Computed values

Compound  System  Method  Remark  Kinetic energy of the retained atoms at the end of the 546 fs run [eV]  Final ΔE_pot (t = 546 fs) [eV]  Energy transferred to the surrounding solid, modelled by damping, over the full 546 fs trajectory [eV]
pristine Si0.5Ge0.5(100) in the p(2×2) asymmetric-dimer configuration  one impact of a neutral 15 eV Ar atom, incident along the normal, aimed at a point 0.1 Å from the highest atom, which is Ge, on a line that passes 0.09 Å from Ge at the top and 1.84 Å from Ge 1.7 Å below the top, slab at 0 K  r2SCAN molecular dynamics  the slab is thin for this impact; one trajectory, not a mean  2.74  7.54  3.77